{"formula": "ordered Ba0.5Ca0.5TiO3", "sg": "Amm2", "xc": "r2SCAN", "hole mass (along a) [m_e]": 0.97, "hole mass (along b) [m_e]": 1.1}